Relaxed structures from a DFT study of these cases:
- HfCl4 adsorbed on a full inhibitor layer of butanoic acid (bound by nPrCOOH → C4H7O2* + ½ H2; 6.1 per nm²) on bare Cu(111)
- the reaction [C4H7O2]* + HfCl4 → Cl* + [C4H7O2]HfCl3* at a full inhibitor layer of butanoic acid (bound by nPrCOOH → C4H7O2* + ½ H2; 6.1 per nm²) on bare Cu(111)
- HfCl4 adsorbed on a full inhibitor layer of butanoic acid (bound by nPrCOOH → C4H7O2* + ½ H2; 6.1 per nm²), less one molecule per cell, on bare Cu(111)
- the reaction HfCl4 → HfCl3* + Cl* at a full inhibitor layer of butanoic acid (bound by nPrCOOH → C4H7O2* + ½ H2; 6.1 per nm²), less one molecule per cell, on bare Cu(111)
- the reaction [C4H7O2]* + HfCl4 → Cl* + [C4H7O2]HfCl3* at a full inhibitor layer of butanoic acid (bound by nPrCOOH → C4H7O2* + ½ H2; 6.1 per nm²), less one molecule per cell, on bare Cu(111)

They can include metastable forms and reference structures, such as a clean host or a free molecule. Learned potentials proposed many of the starting structures, and made any amorphous part.

A slab (C32Cl4Cu108H56HfO16), relaxed in r2SCAN+rVV10 with the first 54 atoms held:
217
Lattice="13.0813 0 0 -6.5407 11.3288 0 0 0 30" pbc="T T F"
Cu 2.907 0 6
Cu 7.267 0 6
Cu 11.628 0 6
Cu 0.727 1.259 6
Cu 5.087 1.259 6
Cu 9.448 1.259 6
Cu -1.454 2.518 6
Cu 2.907 2.518 6
Cu 7.267 2.518 6
Cu 0.727 3.776 6
Cu 5.087 3.776 6
Cu 9.448 3.776 6
Cu -1.454 5.035 6
Cu 2.907 5.035 6
Cu 7.267 5.035 6
Cu -3.634 6.294 6
Cu 0.727 6.294 6
Cu 5.087 6.294 6
Cu -1.454 7.553 6
Cu 2.907 7.553 6
Cu 7.267 7.553 6
Cu -3.634 8.811 6
Cu 0.727 8.811 6
Cu 5.087 8.811 6
Cu -5.814 10.07 6
Cu -1.453 10.07 6
Cu 2.907 10.07 6
Cu 1.454 0 8.056
Cu 5.814 0 8.056
Cu 10.174 0 8.056
Cu -0.727 1.259 8.056
Cu 3.634 1.259 8.056
Cu 7.994 1.259 8.056
Cu 1.454 2.518 8.056
Cu 5.814 2.518 8.056
Cu 10.174 2.518 8.056
Cu -0.727 3.776 8.056
Cu 3.634 3.776 8.056
Cu 7.994 3.776 8.056
Cu -2.907 5.035 8.056
Cu 1.454 5.035 8.056
Cu 5.814 5.035 8.056
Cu -0.727 6.294 8.056
Cu 3.634 6.294 8.056
Cu 7.994 6.294 8.056
Cu -2.907 7.553 8.056
Cu 1.454 7.553 8.056
Cu 5.814 7.553 8.056
Cu -5.087 8.811 8.056
Cu -0.727 8.811 8.056
Cu 3.634 8.811 8.056
Cu -2.907 10.07 8.056
Cu 1.454 10.07 8.056
Cu 5.814 10.07 8.056
Cu 2.167 1.245 10.103
Cu 10.88 1.233 10.135
Cu 6.541 1.258 10.082
Cu -0.015 2.503 10.069
Cu 4.371 2.535 10.107
Cu 6.527 3.748 10.149
Cu 2.172 3.78 10.083
Cu 10.881 3.751 10.125
Cu -0.015 5.031 10.095
Cu 8.715 4.997 10.117
Cu -2.182 6.28 10.059
Cu 6.526 6.277 10.088
Cu 0.02 7.536 10.115
Cu 4.331 7.529 10.097
Cu 8.722 7.517 10.091
Cu -2.194 8.811 10.081
Cu 2.163 8.779 10.117
Cu 6.538 8.792 10.089
Cu -0.019 10.049 10.088
Cu 4.365 10.044 10.098
Cu -4.363 10.076 10.107
Cu -2.191 11.308 10.115
Cu 2.174 11.32 10.074
Cu 6.528 11.316 10.129
Cu 8.71 2.511 10.165
Cu 4.346 5.015 10.174
Cu 2.182 6.279 10.162
Cu -1.461 7.57 12.033
Cu 0.692 11.307 12.049
Cu 0.716 1.265 12.13
Cu 5.074 1.264 12.078
Cu 2.911 2.526 12.059
Cu 11.62 2.481 12.13
Cu 0.705 3.754 12.054
Cu -1.456 5.025 12.093
Cu 7.268 5.022 12.087
Cu -3.604 6.268 12.1
Cu 5.056 6.282 12.121
Cu 7.302 7.505 12.079
Cu -3.614 8.797 12.078
Cu 5.08 8.784 12.094
Cu -5.823 10.091 12.122
Cu 2.895 10.054 12.056
Cu 2.909 0.05 12.187
Cu 9.438 1.189 12.17
Cu 7.231 2.459 12.205
Cu 9.448 3.709 12.246
Cu 2.857 5.001 12.224
Cu 0.672 6.286 12.178
Cu 2.856 7.564 12.219
Cu 0.714 8.844 12.164
Cu -1.494 10.081 12.17
Cu 5.08 11.266 12.179
Cu 5.056 3.768 12.303
O -5.063 8.877 13.666
O -2.527 5.898 13.797
O 5.276 7.522 13.774
O 7.195 5.266 13.985
O 9.178 0.989 14.095
O 2.459 4.774 14.148
O 0.542 5.944 14.109
O 0.564 9.109 14.111
O -1.653 9.447 14.069
O 2.74 0.341 14.175
O 7.256 2.134 14.157
Cl -0.05 2.238 14.227
O 3.099 7.677 14.25
O 9.749 3.874 14.291
O 5.287 4.123 14.296
C -2.796 4.945 14.634
C 4.285 7.581 14.61
Cl 4.967 10.672 14.552
C 8.214 1.515 14.707
C 6.341 4.66 14.712
C 1.448 5.286 14.704
C -0.572 9.116 14.654
C -5.02 8.918 14.941
H 5.058 0.536 15.167
H 8.316 6.863 15.176
C 2.971 0.717 15.333
H -3.346 7.829 15.457
O -5.455 9.906 15.574
H 4.478 2.087 15.731
C -4.419 7.771 15.681
C 4.342 1.003 15.849
H -1.24 4.953 15.966
C -2.304 5.197 16.032
C 4.688 7.468 16.05
H -0.607 7.566 16.032
Hf 0.065 0.318 16.087
H 7.763 4.225 16.113
C -0.664 8.66 16.082
O 2.001 0.914 16.171
C 8.162 1.39 16.205
C 6.755 4.64 16.161
C 1.252 5.071 16.18
H -2.331 6.273 16.207
H 4.977 6.418 16.167
H 5.607 8.046 16.175
H 0.454 4.328 16.281
H 7.188 0.954 16.44
H 6.897 5.68 16.467
H -1.644 8.925 16.475
H 1.405 8.942 16.468
H 2.756 10.918 16.47
H 10.232 1.062 16.585
H 8.128 2.403 16.61
H 2.716 3.576 16.599
H 0.862 6.003 16.602
H 3.307 5.217 16.708
C 9.278 0.608 16.864
H 5.886 2.844 16.908
C 2.457 4.579 16.949
H 2.721 7.359 16.895
C 0.463 9.187 16.955
H 0.408 10.277 16.99
H 10.268 3.378 17.058
C 3.677 7.836 17.117
H 3.508 8.915 17.097
C 5.925 3.897 17.181
H 4.898 4.256 17.163
C 10.168 4.454 17.206
C 8.378 7.731 17.183
C 4.588 0.564 17.301
H 9.105 4.675 17.278
H 7.31 7.894 17.345
H -2.139 10.819 17.38
H 5.656 0.688 17.496
Cl -0.485 2.206 17.46
H 8.588 6.717 17.533
H -4.039 9.738 17.692
C -3.922 8.713 18.043
Cl 5.959 10.368 17.988
H -2.858 8.468 18.057
H 3.943 2.377 18.296
C 9.133 0.609 18.378
H 2.765 1.079 18.399
C 3.83 1.298 18.401
C 2.193 4.572 18.448
H 0.444 7.536 18.365
C 0.412 8.629 18.369
H -1.164 4.722 18.469
C -2.243 4.883 18.507
H 4.323 6.331 18.539
C 4.174 7.412 18.494
H 7.511 3.614 18.644
C 6.506 4.042 18.583
H 8.163 0.204 18.684
H 1.4 3.866 18.7
H -2.417 5.946 18.699
H 5.125 7.893 18.729
H 9.204 1.627 18.773
H 1.889 5.563 18.795
H 9.916 0.017 18.851
H 6.578 5.095 18.872
H -0.506 8.928 18.882
H 3.082 4.289 19.016
H 1.255 8.986 18.963
H -4.28 8.682 19.074
H 5.888 3.534 19.325
H 3.463 7.682 19.277
H 4.233 1.014 19.376
H 10.45 4.321 19.358

A slab (C32Cl4Cu108H56HfO16), relaxed in r2SCAN+rVV10 with the first 54 atoms held:
217
Lattice="13.0813 0 0 -6.5407 11.3288 0 0 0 30" pbc="T T F"
Cu 2.907 0 6
Cu 7.267 0 6
Cu 11.628 0 6
Cu 0.727 1.259 6
Cu 5.087 1.259 6
Cu 9.448 1.259 6
Cu -1.454 2.518 6
Cu 2.907 2.518 6
Cu 7.267 2.518 6
Cu 0.727 3.776 6
Cu 5.087 3.776 6
Cu 9.448 3.776 6
Cu -1.454 5.035 6
Cu 2.907 5.035 6
Cu 7.267 5.035 6
Cu -3.634 6.294 6
Cu 0.727 6.294 6
Cu 5.087 6.294 6
Cu -1.454 7.553 6
Cu 2.907 7.553 6
Cu 7.267 7.553 6
Cu -3.634 8.811 6
Cu 0.727 8.811 6
Cu 5.087 8.811 6
Cu -5.814 10.07 6
Cu -1.453 10.07 6
Cu 2.907 10.07 6
Cu 1.454 0 8.056
Cu 5.814 0 8.056
Cu 10.174 0 8.056
Cu -0.727 1.259 8.056
Cu 3.634 1.259 8.056
Cu 7.994 1.259 8.056
Cu 1.454 2.518 8.056
Cu 5.814 2.518 8.056
Cu 10.174 2.518 8.056
Cu -0.727 3.776 8.056
Cu 3.634 3.776 8.056
Cu 7.994 3.776 8.056
Cu -2.907 5.035 8.056
Cu 1.454 5.035 8.056
Cu 5.814 5.035 8.056
Cu -0.727 6.294 8.056
Cu 3.634 6.294 8.056
Cu 7.994 6.294 8.056
Cu -2.907 7.553 8.056
Cu 1.454 7.553 8.056
Cu 5.814 7.553 8.056
Cu -5.087 8.811 8.056
Cu -0.727 8.811 8.056
Cu 3.634 8.811 8.056
Cu -2.907 10.07 8.056
Cu 1.454 10.07 8.056
Cu 5.814 10.07 8.056
Cu 2.165 1.236 10.075
Cu 6.534 1.229 10.135
Cu 10.893 1.241 10.088
Cu -0.022 2.507 10.086
Cu 4.375 2.509 10.089
Cu 8.683 2.513 10.091
Cu 2.177 3.79 10.087
Cu 6.537 3.753 10.141
Cu 10.893 3.777 10.092
Cu -0.015 5.032 10.12
Cu 8.7 5.049 10.14
Cu -2.203 6.277 10.135
Cu -0.01 7.518 10.086
Cu 4.351 7.518 10.104
Cu -2.211 8.784 10.079
Cu 2.189 8.777 10.09
Cu 6.556 8.777 10.1
Cu -4.351 10.051 10.122
Cu 0 10.058 10.075
Cu 4.36 10.056 10.067
Cu -2.192 11.31 10.104
Cu 2.166 11.32 10.097
Cu 6.516 11.317 10.089
Cu 4.354 5.027 10.16
Cu 2.189 6.282 10.15
Cu 6.529 6.284 10.165
Cu 8.715 7.536 10.198
Cu 2.874 2.498 12.016
Cu 5.101 8.811 12.047
Cu -1.442 10.042 12.047
Cu 0.698 1.21 12.13
Cu 5.065 1.214 12.132
Cu 9.424 1.209 12.071
Cu 11.623 2.491 12.108
Cu 0.721 3.727 12.081
Cu 9.395 3.79 12.077
Cu 0.726 6.297 12.148
Cu -1.464 7.544 12.09
Cu 0.765 8.777 12.052
Cu 2.925 10.059 12.072
Cu 7.248 10.099 12.117
Cu 2.859 0.007 12.165
Cu 7.222 2.415 12.199
Cu 5.032 3.725 12.151
Cu -1.441 5.024 12.157
Cu 2.867 4.993 12.222
Cu 7.236 5.007 12.165
Cu 5.046 6.309 12.192
Cu 2.912 7.595 12.197
Cu 7.249 7.596 12.248
Cu -3.659 8.854 12.211
Cu 0.731 11.22 12.182
Cu 5.104 11.286 12.159
Cu -3.624 6.29 12.264
O -1.135 8.773 13.734
O 3.853 0.605 13.901
Cl 10.016 2.551 13.873
O 7.089 1.904 14.139
O 5.104 3.741 14.084
O 7.133 4.707 14.064
O -1.449 4.977 14.123
O 0.821 6.318 14.087
O 4.963 6.616 14.126
O 2.538 4.882 14.177
O -3.324 6.186 14.226
O 7.451 7.56 14.236
O 3.148 7.923 14.157
O -3.287 9.086 14.214
O 0.993 11.049 14.183
Cl 0.401 2.617 14.266
Cl 4.317 10.809 14.364
C 6.132 4.213 14.647
C -2.098 8.948 14.567
C 7.492 0.86 14.725
C 1.605 5.548 14.705
C 4.103 7.321 14.718
Hf 0.139 0.187 14.798
C -2.384 5.528 14.756
C 3.321 0.74 15.028
O 6.985 9.59 14.977
C 7.444 8.386 15.14
O 2.12 0.38 15.254
H 4.015 2.457 15.893
H -0.263 7.473 15.862
H 0.395 9.066 15.907
H 5.15 1.146 15.976
H 9.112 1.136 16.002
C -1.738 9.01 16.023
C 8.023 1.059 16.127
C 4.094 1.387 16.127
C 6.132 4.202 16.152
C 1.387 5.438 16.197
H 7.742 5.561 16.225
C 4.245 7.389 16.222
C -2.368 5.413 16.269
H 0.309 5.351 16.344
H -1.795 10.066 16.317
H 10.382 3.289 16.409
H -4.239 7.481 16.377
C -0.373 8.437 16.359
H 7.688 2.037 16.47
H 5.88 3.195 16.482
H 1.782 3.355 16.494
H -1.023 3.738 16.464
H 5.29 4.834 16.455
H 5.312 7.393 16.45
C 7.914 8.037 16.523
H -1.635 6.141 16.634
H 1.659 6.407 16.628
H 3.878 6.425 16.596
H -2.53 8.509 16.583
H 2.477 8.508 16.641
H 3.928 9.478 16.604
H 8.204 3.95 16.65
H 3.179 4.378 16.736
H 9.745 5.729 16.651
C -2.013 4.035 16.816
C 7.412 4.692 16.789
C 2.102 4.31 16.918
H 7.207 7.311 16.93
C 3.529 8.517 16.936
H 1.597 10.376 16.851
Cl 12.466 0.805 16.983
H -4.361 9.951 17.054
C 7.728 0.002 17.173
H 0.105 11.193 17.27
C 3.63 1.103 17.549
C -5.006 9.19 17.496
H 3.68 0.027 17.747
H 2.577 1.379 17.652
H 7.11 9.674 17.66
C -0.193 8.304 17.864
H 0.814 7.977 18.13
C -2.075 4.009 18.336
C 7.231 5.002 18.268
H -0.895 7.574 18.281
H 9.417 0.462 18.445
H 4.441 2.922 18.418
C 1.8 4.343 18.41
H 6.399 5.699 18.424
C 3.675 8.392 18.446
H -0.375 9.253 18.377
C 8.328 0.4 18.515
H 5.532 1.541 18.5
C 4.483 1.841 18.572
H 0.725 4.261 18.586
H -1.725 3.051 18.726
H 9.984 4.16 18.69
H 8.125 5.453 18.704
H -3.467 8.226 18.697
H 4.73 8.423 18.738
H 7.965 1.382 18.835
H 7.002 4.098 18.84
H -1.458 4.799 18.774
H 3.264 7.445 18.809
C -4.435 8.72 18.828
H 2.282 3.524 18.944
H 2.137 5.281 18.861
H 3.165 9.202 18.968
H 7.979 8.003 19.311
H 1.536 11.01 19.298
H -4.291 9.557 19.513
H 4.148 1.634 19.589

A slab (C32Cl4Cu108H56HfO16), relaxed in r2SCAN+rVV10 with the first 54 atoms held:
217
Lattice="13.0813 0 0 -6.5407 11.3288 0 0 0 30" pbc="T T F"
Cu 2.907 0 6
Cu 7.267 0 6
Cu 11.628 0 6
Cu 0.727 1.259 6
Cu 5.087 1.259 6
Cu 9.448 1.259 6
Cu -1.454 2.518 6
Cu 2.907 2.518 6
Cu 7.267 2.518 6
Cu 0.727 3.776 6
Cu 5.087 3.776 6
Cu 9.448 3.776 6
Cu -1.454 5.035 6
Cu 2.907 5.035 6
Cu 7.267 5.035 6
Cu -3.634 6.294 6
Cu 0.727 6.294 6
Cu 5.087 6.294 6
Cu -1.454 7.553 6
Cu 2.907 7.553 6
Cu 7.267 7.553 6
Cu -3.634 8.811 6
Cu 0.727 8.811 6
Cu 5.087 8.811 6
Cu -5.814 10.07 6
Cu -1.453 10.07 6
Cu 2.907 10.07 6
Cu 1.454 0 8.056
Cu 5.814 0 8.056
Cu 10.174 0 8.056
Cu -0.727 1.259 8.056
Cu 3.634 1.259 8.056
Cu 7.994 1.259 8.056
Cu 1.454 2.518 8.056
Cu 5.814 2.518 8.056
Cu 10.174 2.518 8.056
Cu -0.727 3.776 8.056
Cu 3.634 3.776 8.056
Cu 7.994 3.776 8.056
Cu -2.907 5.035 8.056
Cu 1.454 5.035 8.056
Cu 5.814 5.035 8.056
Cu -0.727 6.294 8.056
Cu 3.634 6.294 8.056
Cu 7.994 6.294 8.056
Cu -2.907 7.553 8.056
Cu 1.454 7.553 8.056
Cu 5.814 7.553 8.056
Cu -5.087 8.811 8.056
Cu -0.727 8.811 8.056
Cu 3.634 8.811 8.056
Cu -2.907 10.07 8.056
Cu 1.454 10.07 8.056
Cu 5.814 10.07 8.056
Cu 10.874 1.232 10.125
Cu 2.159 1.255 10.077
Cu 6.534 1.256 10.085
Cu -0.021 2.499 10.07
Cu 4.364 2.531 10.109
Cu 2.161 3.777 10.102
Cu 10.872 3.76 10.117
Cu -0.016 5.023 10.113
Cu 8.711 4.994 10.123
Cu -2.17 6.283 10.099
Cu 6.522 6.262 10.073
Cu 0.001 7.534 10.126
Cu 4.334 7.522 10.102
Cu 8.729 7.504 10.098
Cu -2.204 8.795 10.094
Cu 2.17 8.77 10.114
Cu 6.536 8.792 10.088
Cu -4.375 10.047 10.087
Cu -0.018 10.039 10.081
Cu 4.366 10.043 10.096
Cu -2.18 11.296 10.087
Cu 2.166 11.309 10.072
Cu 6.532 11.314 10.131
Cu 8.703 2.5 10.17
Cu 6.527 3.737 10.16
Cu 4.347 5.011 10.165
Cu 2.181 6.283 10.156
Cu 7.294 7.511 12.045
Cu 0.677 11.301 12.048
Cu 2.895 0.015 12.073
Cu 0.749 1.245 12.144
Cu 5.041 1.225 12.088
Cu 2.911 2.483 12.079
Cu 11.577 2.454 12.088
Cu 0.729 3.743 12.086
Cu -1.465 5.035 12.123
Cu 7.251 5.025 12.095
Cu 5.066 6.281 12.12
Cu 9.462 6.262 12.131
Cu -1.469 7.594 12.108
Cu -3.666 8.788 12.107
Cu 5.101 8.799 12.094
Cu 0.757 8.866 12.135
Cu 2.923 10.057 12.054
Cu 9.426 1.172 12.167
Cu 7.207 2.431 12.231
Cu 9.397 3.698 12.233
Cu 2.881 5.005 12.198
Cu 0.696 6.307 12.158
Cu 2.89 7.576 12.242
Cu -5.808 10.081 12.154
Cu -1.514 10.082 12.163
Cu 5.109 11.275 12.173
Cu 5.05 3.743 12.285
O -2.498 5.745 13.817
O 5.362 7.607 13.764
O -4.812 9.056 13.841
O -1.556 8.745 13.89
Cl -0.326 2.947 13.953
O 7.132 5.262 13.997
O 9.163 0.86 14.078
O 2.523 4.849 14.122
O 0.653 6.092 14.101
O 0.634 9.135 14.107
O 7.231 1.987 14.18
O 9.606 3.797 14.292
O 5.287 4.015 14.275
O 3.198 7.733 14.297
H 4.052 1.17 14.395
C 10.231 4.812 14.647
C 4.392 7.625 14.626
C -0.47 8.786 14.581
Cl 5.176 10.889 14.584
C 8.2 1.367 14.711
C 6.322 4.579 14.705
C 1.535 5.394 14.686
O 1.602 0.861 14.872
C -4.888 8.842 15.084
H 8.325 6.768 15.165
H -3.252 7.602 15.406
C 3.923 1.15 15.484
H -0.834 11.318 15.589
C -4.307 7.616 15.698
C 2.493 0.914 15.774
H 4.218 2.137 15.847
H -0.561 7.253 15.95
O -5.47 9.651 15.861
H -2.292 10.412 15.884
H 7.757 4.031 16.038
H -1.3 4.704 15.975
C 4.839 7.427 16.047
C -0.547 8.346 16.012
C 4.75 0.026 16.118
C 6.765 4.474 16.14
C -2.346 5.015 16.05
H 5.128 6.371 16.081
C 8.185 1.232 16.212
C 1.348 5.165 16.161
H -2.308 6.086 16.243
H 5.765 7.989 16.18
H 0.457 4.54 16.267
Hf 0.16 0.082 16.399
H 2.666 3.512 16.402
H 1.537 8.504 16.362
H -1.509 8.643 16.427
H 2.697 10.701 16.38
H 7.192 0.887 16.502
H 6.944 5.488 16.508
H 10.233 0.79 16.604
H 8.257 2.248 16.606
H 1.103 6.123 16.624
H 5.866 2.656 16.741
H 3.41 5.064 16.654
C 9.257 0.363 16.838
C 2.506 4.49 16.859
C 0.619 8.816 16.858
H 0.645 9.907 16.857
O 2.115 0.649 16.975
H 2.916 7.222 16.966
H 10.162 3.212 17.069
C 5.932 3.676 17.113
H 4.914 4.059 17.142
Cl -0.555 2.204 17.162
C 10.095 4.289 17.22
C 8.551 7.515 17.207
C 3.868 7.707 17.177
H 3.673 8.78 17.239
H 9.039 4.539 17.287
H 7.494 7.701 17.417
H 8.743 6.487 17.517
C 4.957 0.139 17.624
H -3.766 9.487 17.735
H 5.542 1.022 17.888
H -1.051 10.598 18.008
H 4.007 0.206 18.149
H -2.636 8.163 18.051
C -3.689 8.451 18.065
C 9.074 0.282 18.347
H 0.502 7.213 18.328
C 0.557 8.304 18.289
C 2.279 4.344 18.356
Cl 5.996 10.309 18.371
H 7.509 3.213 18.544
C 6.523 3.684 18.517
H -1.241 4.49 18.501
C -2.313 4.688 18.528
H 4.551 6.109 18.472
C 4.423 7.194 18.5
H 1.403 3.724 18.557
H 1.529 11.266 18.608
H -2.45 5.755 18.726
H 5.392 7.643 18.722
H 9.213 1.264 18.809
H 3.135 3.873 18.845
H 2.122 5.317 18.828
H -0.322 8.685 18.816
H 3.256 10.933 18.801
H 6.637 4.706 18.89
H 1.438 8.613 18.855
H -4.021 8.416 19.104
H 5.883 3.146 19.219
H 3.754 7.428 19.329
H 10.35 4.136 19.371
